DFT results

tetragonal YLiK2P2 in P-4m2
functional: r²SCANh
formation energy: -0.98 eV per atom